1. wurtzite AlN (P63mc), Al on N's site, charge 0, spin 1, about C3v symmetry, nucleus: N with 4 Al at 1.85 to 1.90 Å, 3.1 Å from the atom with the most spin, mean of 3 alike: PBEsol on HSE06 geometries isotropic ¹⁴N hyperfine coupling a 1.14 MHz, axial ¹⁴N hyperfine coupling b (A∥ = a + 2b) 0.43 MHz, quadrupole coupling eQVzz/h of ¹⁴N -0.80 MHz, net spin on the atom (in its Voronoi cell) 0.018 electrons
2. gas-phase electron-impact dissociative ionization C2H4 + e⁻ → H⁺ + C2H3 + 2e⁻, parent molecule: ethylene: CCSD(T)//ωB97X-D3(BJ) thermochemical threshold energy at 0 K 18.30 eV
3. 2H-tungsten diselenide, C atom occupying a Se lattice site: DD-RSH-CAM distance from the C atom to its nearest neighbour, W (charge 0) 2.01 Å, displacement of the C atom from the lattice site (charge 0) 0.81 Å, distance from the C atom to its nearest neighbour, W (charge -1) 2.02 Å, displacement of the C atom from the lattice site (charge -1) 0.70 Å
4. InGaZnO4 with an amorphous structure, O atom (bonded to 1 In, 1 Ga and 1 Zn; 3.65 Å from the defect) at interstitial H (charge -1; as a hydroxyl; nearest metals Ga at 2.5 Å, Ga at 2.7 Å, In at 2.7 Å, Zn at 2.7 Å and Ga at 2.8 Å): HSE06 on r2SCAN geometries (remark: such values missed their lab check; a learned potential made the glass; it may ionize in a larger cell; metals trap two of the electrons, and in HSE06 such forms are almost never as stable as charge +1; includes a lasting rearrangement of the glass; the sign means little, as η is near 1) quadrupole coupling C_Q of ¹⁷O 2.04 MHz
5. complexation equilibrium [Ga(HO2)2(H2O)4]⁺ + HO2⁻ ⇄ [Ga(HO2)3(H2O)2] + 2 H2O in water, ligand, in any protonation state: peroxide: LC-ωPBE-D3(BJ)/SMD//B3LYP-D4 with no outer waters (remark: the same calculation in ωB97M-V/SMD missed its lab check; the method's mean absolute error on like measurements is 8.8 log units) log10 of the binding constant at 25 °C 16.7
6. bare Ru(0001) against SiOCH (modelled by methylated amorphous SiO2 with 2.8 Si-CH3 and 1.4 OH per nm²), initial uptake of bis(ethylcyclopentadienyl)ruthenium after the inhibitor pentanenitrile (100 Pa; a layer with a one-molecule gap in each cell wherever it stays), precursor at 10 Pa: transition-state theory on rev-vdW-DF2//r2SCAN+rVV10 (no better than guessing on published processes) (remark: this method missed its lab check on sticking probabilities; first steps on ideal surfaces, not a film's selectivity; one patch of a glass that a learned potential made; the slab may have a lower form; this approach missed its lab check on selectivity; uptake on Ru(0001) is rough; uptake on SiOCH may be too high) log10 of the uptake rate on Ru(0001) over that on SiOCH (250 °C) 13.3, log10 of the uptake rate on Ru(0001) over that on SiOCH (350 °C) 10.5
7. Ge(100)-(2×1):H with one H bonded to each Ge of every dimer, gain peak (mostly the umbrella of CH3 bonded to Si) in the infrared difference spectrum (after less before, reacting groups only, field normal to the surface, 20 cm-1 line width) of the step Ge-H* + SiMe3(NMe2) → Ge-SiMe3* + HNMe2, 1.3 nm² cell: r2SCAN+rVV10 (remark: the product may have lower forms) harmonic wavenumber 1258 cm-1
8. perovskite SrHfO3 with 1 Mg for Hf and 1 O vacancy in 8 formula units, lowest arrangement found, stress-free, space group P1, pseudocubic axes a ≤ b ≤ c, single domain at 0 K and fixed strain: PBEsol (remark: the same calculation in r2SCAN+rVV10 missed its lab check) mean static permittivity 26.4, static permittivity along a 25.0, static permittivity along b 29.3, static permittivity along c 24.7
9. OH-terminated α-cristobalite SiO2(101) bearing 4.9 single Si–OH groups per square nanometer, C atom (in C8H21HfN2O2; bonded to 2 H, O and C; one of 2 alike) of the adsorbed product of the step O-Hf(NEtMe)3* + glycol → O-Hf(NEtMe)2(OCH2CH2OH)* + HNEtMe (earlier: Hf(NEtMe)4 binds at O-H and loses NEtMe as HNEtMe), coverage 0.61 per nm²: r2SCAN ΔSCF on r2SCAN+rVV10 geometries (remark: its lab check passed, but had no case like this; the product may have lower forms) core-level C 1s binding energy (from the vacuum level of the adsorbate-free surface, calibrated to one measured line) 292.37 eV
10. one Co atom on suspended single-layer 1H-WS2 with a vacancy cluster of one W plus three nearest-neighbour S atoms, cut from the top face: RPBE on r2SCAN+rVV10 geometries (remark: the same calculation in r2SCAN+rVV10 missed its lab check) binding energy (at its deepest site, against the free atom, positive if bound) 4.83 eV, energy relative to the free atom (at the transition state for passing through) -4.88 eV, energy relative to an adatom on the pristine sheet (at its deepest site) -3.13 eV, energy relative to an adatom on the pristine sheet (at the transition state for passing through) -3.17 eV
11. gas-phase electron-impact dissociative ionization PtS2 + e⁻ → S⁺ + PtS + 2e⁻: CCSD(T)//ωB97X-D3(BJ) (remark: not checked against measurements) thermochemical threshold energy at 0 K 13.71 eV
12. In-Ga-O in the amorphous phase (In:Ga at. ratio 1:2), O atom (bonded to 2 In and 2 Ga; 3.98 Å from the defect) at interstitial H (charge -1; as H on metal; nearest metals Ga at 1.8 Å, In at 1.9 Å, In at 2.7 Å, Ga at 2.9 Å and Ga at 3.4 Å): HSE06 on r2SCAN geometries (remark: such values missed their lab check; a learned potential made the glass; usually not the lowest form at this charge) quadrupole coupling C_Q of ¹⁷O 1.85 MHz
13. scandium trialuminide, non-close-packed step running along [11-2] on the (111) surface, L12 structure, unreconstructed, one layer high, from the vicinal (243) surface with terraces 8.6 Å wide, second lowest-energy edge termination in PBEsol at midway chemical potentials, whose least coordinated atom is Al with 6 neighbours, with 0.33 fewer Sc atoms per period than the crystal and its terraces would have, mean over the Al atoms with 9 neighbours within 3.46 Å: PBEsol outward displacement from the bulk site (normal to the vicinal surface) 0.16 Å, mean change in its bond lengths from the bulk 1.0 %
14. bromellite (beryllium oxide), Cl in an interstitial position: r2SCAN (remark: the spin is unsure; a lower state may be missing; the guest may have taken a host atom's site) unpaired electrons (charge +1) 0.0, unpaired electrons (charge -1) 0.0
15. wurtzite AlN co-doped with Mg (12.5% of cation sites) and Mo (4.17% of cation sites), stress-free, one quasi-random Al40Mg6Mo2N48 cell, uniform polarization reversal through the layered hexagonal structure: r2SCAN+rVV10 mean travel of the anions relative to the cations 1.130 Å, effective charge of an anion over its travel -3.00 e
16. bare Ru(0001), reaction C5H7O2* + NH3 → Hacac + NH2* at a full inhibitor layer of acetylacetone (enol) (bound by Hacac → C5H7O2* + ½ H2; 2.5 per nm²), 1.57 nm² cell, gas at 10 Pa: transition-state theory on rev-vdW-DF2//r2SCAN+rVV10 (remark: r2SCAN+rVV10 missed its lab check on layers' densities and losses) Arrhenius activation energy of desorption of the gaseous product (250 °C) 0.79 eV, log10 of the rate constant of desorption of the gaseous product in s⁻¹ (250 °C) 12.3